Simulation summary

r2SCAN ΔSCF on r2SCAN+rVV10 geometries run on bare (-111) surface of monoclinic ZrO2, surface Zr atom (bonded to 6 O, and to N of the adsorbate; 0.9 Å below the adsorbate-free surface's top heavy atom) beside intact adsorbed trisilylamine, adsorbed at an areal density of 0.75/nm² (remark: its lab check passed, but had no case like this; at best metastable, as a reacted form is lower; less sure for a transition metal in a compound) finished: Zr 3d5/2 binding energy shift relative to the substrate peak = -0.07 eV, initial-state component of the Zr 3d5/2 binding energy shift with respect to the substrate line = -0.07 eV, core-hole screening contribution to the Zr 3d5/2 BE shift relative to the substrate signal = 0.00 eV